Calculations on CdMg2Se3 (space group Cc) with PBEsol, with the gap widened to HSE06's yield an electronic dielectric constant with a scissor shift to the HSE06 band gap of 4.7 and an ε_static (E_g widened to the HSE06 value) of 7.6. With PBEsol, with the gap widened to HSE06's, we obtain for SiS2 (space group P42/nmc) an electronic dielectric constant with a scissor shift to the HSE06 band gap of 4.7 and an ε_static (E_g widened to the HSE06 value) of 7.2. With PBEsol, with the gap widened to HSE06's, we obtain for 1T-PtS2 an electronic dielectric constant with a scissor shift to the HSE06 band gap of 13.8 and an ε_static (E_g widened to the HSE06 value) of 14.9. With PBEsol, with the gap widened to HSE06's, we obtain for chalcopyrite AlCuSe2 (space group I-42d) (carriers: holes) an electronic dielectric constant with a scissor shift to the HSE06 band gap of 6.5 and an ε_static (E_g widened to the HSE06 value) of 8.4. With PBEsol, with the gap widened to HSE06's, we obtain for Ga4CaBaO8 (space group Imm2) an electronic dielectric constant with a scissor shift to the HSE06 band gap of 3.2 and an ε_static (E_g widened to the HSE06 value) of 13.4. With PBEsol, with the gap widened to HSE06's, we obtain for Ag2S3 (space group Fdd2) an electronic dielectric constant with a scissor shift to the HSE06 band gap of 5.5 and an ε_static (E_g widened to the HSE06 value) of 7.9.